Simulation summary

CaCd3 (space group Pm-3m, cubic) was studied in DFT-PBEsol, where its density equals 6.624 g/cm3, its nearest-neighbor distance averaged over all atoms equals 3.222 Å, its lattice parameter along the a axis equals 4.556 Å and its average nearest-neighbor distance at the 12-coordinate Cd site equals 3.222 Å.
Within DFT-r2SCAN, ZrMoIr6 (space group P4/mmm) is found to have a density of 18.62 g/cm3, a nearest-neighbor distance averaged over all atoms of 2.715 Å, a lattice parameter along the a axis of 5.540 Å, a lattice parameter c of 3.896 Å and an average nearest-neighbor distance at the 12-coordinate Mo site of 2.734 Å.
Sr2Co3O5 (space group Immm, orthorhombic) was studied in DFT-PBEsol, where its density equals 6.034 g/cm3, its nearest-neighbor distance averaged over all atoms equals 2.037 Å, its lattice parameter along the a axis equals 3.374 Å, its cell parameter along the b axis equals 3.949 Å and its mean radius of the first coordination shell around the cobalt site equals 1.976 Å.
Ba2Ir2Zn (space group Immm, orthorhombic) was studied in DFT-r2SCAN, where its density equals 9.621 g/cm3, its nearest-neighbor distance averaged over all atoms equals 2.854 Å, its lattice parameter along the a axis equals 4.573 Å, its cell parameter along the b axis equals 5.168 Å, its lattice parameter c equals 10.58 Å and its average nearest-neighbor distance at the 2-coordinate Ir site equals 2.584 Å.
TaMoN (space group P4/nmm) was studied in DFT-r2SCAN, where its density equals 13.06 g/cm3, its nearest-neighbor distance averaged over all atoms equals 2.193 Å, its lattice parameter along the a axis equals 3.076 Å, its lattice parameter c equals 7.821 Å and its average nearest-neighbor distance at the 5-coordinate Ta site equals 2.214 Å. When it is measured, a = 3.081, c = 7.8 Å (Z phase, filled θ-CuTi type).
InGaBr6 (space group C2, monoclinic) was studied in r²SCAN+D3(BJ), where its density equals 4.659 g/cm3, its nearest-neighbor distance averaged over all atoms equals 2.564 Å, its lattice parameter along the a axis equals 6.590 Å, its cell parameter along the b axis equals 11.42 Å, its lattice parameter c equals 6.642 Å and its conventional unit-cell parameter β equals 108.8 deg.
Within DFT-r2SCAN, CaZrPd2 (space group P4/mmm) is found to have a density of 6.941 g/cm3, a nearest-neighbor distance averaged over all atoms of 2.906 Å, a lattice parameter along the a axis of 3.389 Å, a lattice parameter c of 7.169 Å and an average nearest-neighbor distance at the 13-coordinate Pd site of 3.117 Å.
BaAsO3 (space group Fm-3m) was studied in DFT-r2SCAN, where its density equals 6.608 g/cm3, its nearest-neighbor distance averaged over all atoms equals 2.106 Å, its lattice parameter along the a axis equals 8.058 Å and its average nearest-neighbor distance at the 6-coordinate As site equals 2.014 Å.
Within DFT-PBEsol, YAg5Sb (space group P4/mmm, tetragonal) is found to have a density of 8.466 g/cm3, a nearest-neighbor distance averaged over all atoms of 2.879 Å, a lattice parameter along the a axis of 4.364 Å, a lattice parameter c of 7.724 Å and a mean radius of the first coordination shell around the silver site of 3.050 Å.
Within DFT-r2SCAN, ZrMoSi (space group Pnma, orthorhombic) is found to have a density of 7.061 g/cm3, a nearest-neighbor distance averaged over all atoms of 2.600 Å, a lattice parameter along the a axis of 6.980 Å, a cell parameter along the b axis of 3.530 Å, a lattice parameter c of 8.218 Å and an average nearest-neighbor distance at the 4-coordinate Mo site of 2.593 Å.
LuInC3N6 (space group R3c) was studied in DFT-r2SCAN, where its density equals 4.217 g/cm3, its nearest-neighbor distance averaged over all atoms equals 1.409 Å, its lattice parameter along the a axis equals 6.190 Å, its lattice parameter c equals 29.18 Å, its mean bond length at the Lu site for 6-fold coordination equals 2.296 Å and its mean bond length at the In site for 6-fold coordination equals 2.251 Å.
Cd2HgZnSe3S (space group Pmm2) was studied in DFT-HSE06, where its density equals 5.933 g/cm3, its nearest-neighbor distance averaged over all atoms equals 2.529 Å, its lattice parameter along the a axis equals 4.194 Å, its cell parameter along the b axis equals 8.483 Å, its lattice parameter c equals 5.977 Å and its mean bond length at the Se site for 4-fold coordination equals 2.621 Å.
Within DFT-r2SCAN, Hf2MoAl3 (space group R-3m, rhombohedral) is found to have a density of 8.474 g/cm3, a nearest-neighbor distance averaged over all atoms of 2.785 Å, a lattice parameter along the a axis of 5.265 Å, a lattice parameter c of 13.07 Å and an average nearest-neighbor distance at the 16-coordinate Hf site of 3.136 Å.
potassium hexafluoroplatinate(IV) (space group Fm-3m, cubic) was studied in DFT-HSE06, where its density equals 4.295 g/cm3, its nearest-neighbor distance averaged over all atoms equals 2.170 Å, its lattice parameter along the a axis equals 8.429 Å and its average nearest-neighbor distance at the 12-coordinate K site equals 2.985 Å.
TiAuZnSi (space group Pmmm, orthorhombic) was studied in DFT-r2SCAN, where its density equals 9.271 g/cm3, its nearest-neighbor distance averaged over all atoms equals 2.669 Å, its lattice parameter along the a axis equals 3.734 Å, its cell parameter along the b axis equals 3.816 Å, its lattice parameter c equals 4.253 Å and its average nearest-neighbor distance at the 12-coordinate Si site equals 2.785 Å.
Within DFT-PBEsol, TiAu4Ag (space group C2/m) is found to have a density of 15.65 g/cm3, a nearest-neighbor distance averaged over all atoms of 2.800 Å, a lattice parameter along the a axis of 4.884 Å, a cell parameter along the b axis of 8.534 Å, a lattice parameter c of 4.904 Å and a conventional unit-cell parameter β of 101.5 deg.
RuRhGa2 (space group P4/mmm, tetragonal) was studied in DFT-r2SCAN, where its density equals 10.58 g/cm3, its nearest-neighbor distance averaged over all atoms equals 2.597 Å, its lattice parameter along the a axis equals 4.229 Å, its lattice parameter c equals 3.015 Å and its average nearest-neighbor distance at the 8-coordinate Ga site equals 2.597 Å.
KMg2GaO4 (space group I-42m, tetragonal) was studied in DFT-HSE06, where its density equals 3.494 g/cm3, its nearest-neighbor distance averaged over all atoms equals 1.979 Å, its lattice parameter along the a axis equals 5.161 Å, its lattice parameter c equals 7.903 Å and its average nearest-neighbor distance at the 4-coordinate K site equals 2.491 Å.
BAl3N3P (space group Amm2, orthorhombic) was studied in DFT-PBEsol, where its density equals 3.078 g/cm3, its nearest-neighbor distance averaged over all atoms equals 1.803 Å, its lattice parameter along the a axis equals 3.144 Å, its cell parameter along the b axis equals 6.299 Å, its lattice parameter c equals 8.976 Å and its average nearest-neighbor distance at the 4-coordinate B site equals 1.793 Å.
RbVSe2 (space group I-4m2, tetragonal) was studied in DFT-PBEsol, where its density equals 4.462 g/cm3, its nearest-neighbor distance averaged over all atoms equals 2.676 Å, its lattice parameter along the a axis equals 4.000 Å, its lattice parameter c equals 13.69 Å and its average nearest-neighbor distance at the 4-coordinate V site equals 2.392 Å.
Pb3PtS7Te (space group R3m) was studied in DFT-r2SCAN, where its density equals 6.020 g/cm3, its nearest-neighbor distance averaged over all atoms equals 2.468 Å, its lattice parameter along the a axis equals 7.219 Å, its lattice parameter c equals 21.43 Å and its average nearest-neighbor distance at the 6-coordinate Pb site equals 3.022 Å.
Y2HfNbSi2 (space group P-4m2, tetragonal) was studied in DFT-r2SCAN, where its density equals 6.457 g/cm3, its nearest-neighbor distance averaged over all atoms equals 2.867 Å, its lattice parameter along the a axis equals 4.101 Å, its lattice parameter c equals 7.729 Å and its average nearest-neighbor distance at the 8-coordinate Hf site equals 2.849 Å.
Within DFT-HSE06, In3YSb2S6 (space group Cm, monoclinic) is found to have a density of 4.423 g/cm3, a nearest-neighbor distance averaged over all atoms of 2.715 Å, a lattice parameter along the a axis of 6.831 Å, a cell parameter along the b axis of 11.84 Å, a lattice parameter c of 8.388 Å and a conventional unit-cell parameter β of 105.7 deg.
Ca4SeS5 (space group Cm) was studied in DFT-r2SCAN, where its density equals 2.881 g/cm3, its nearest-neighbor distance averaged over all atoms equals 2.587 Å, its lattice parameter along the a axis equals 8.484 Å, its cell parameter along the b axis equals 7.457 Å, its lattice parameter c equals 7.283 Å and its conventional unit-cell parameter β equals 90.88 deg.